crystal, symmetry, case, functional, remark, result
In3Ga4AlSb8, "Cm, #8", "Al_{Ga}⁰ center (site 3 of 4), 48 atoms per supercell, pure elements as reference", HSE06 hybrid DFT, doubtful: it includes the strain energy of another functional's geometry, defect formation energy -0.1 eV
ordered Nb3In0.25Al0.75, "Pmmm, #47", "V_{Al}⁰ center (site 2 of 2), 32-atom supercell", r2SCAN meta-GGA, -, mean radial shift ⟨Δr⟩ of the defect's first neighbours (negative if inward) 0.011 angstrom; max. displacement of host atoms 0.040 angstrom
Ca2Ni2GaC, "Immm, #71", -, DFT (PBEsol), -, lowest q = 0 optical phonon frequency ν_opt (minus sign if imaginary) 126.3 1/cm
MgNbGa2, "P4/mmm, #123", "V_{Nb}⁰ center, 32-atom supercell", r2SCAN meta-GGA, -, density of electronic states g(E) within roughly 0.4 eV on either side of the Fermi level 0.353 states/eV per atom
MgScZr2, -, "film with its surfaces parallel to the (110) planes, thickness t ≈ 9 Å", DFT (PBEsol), -, work function Φ 3.6 eV
TiNiSi, "P-62m, #189", "(10-10) slab, 20.9-Å-thick slab", HISS, -, density of electronic states g(E) within roughly 0.2 eV on either side of the Fermi level 0.348 states/eV per atom
Y3ScIn4, "P4/mmm, #123", "(110) slab, 7.7-Å-thick slab", HSE06 hybrid DFT, -, work function Φ 3.8 eV
Nb3W, "R-3m, #166", "V_{W}⁰ center, 32-atom simulation cell, Nb-rich chemical potentials", PET-MAD-S 1.6 (machine-learned potential), -, defect formation energy 2.9 eV
Rb2AcOsO6, "Fm-3m, #225", "(110) slab, 12.3-Å-thick slab", rMS-RPBEl, -, work function Φ 3.1 eV
ilmenite-type ZnSiO3, -, "W_{Si} center, 1-in-8 replacement", LC-ωPBE, -, cell spin magnetic moment 2 Bohr magnetons
In4Ga2P3As3, "Pm, #6", -, HSE12s, -, calculated largest spacing between adjacent energy levels near the Fermi level 0.939 eV; calculated electronic gap between occupied and empty levels 0.939 eV
Ti6C3N2, "C2/m, #12", -, DFT (PBEsol), -, density of electronic states g(E) within roughly 0.4 eV on either side of the Fermi level 0.351 states/eV per atom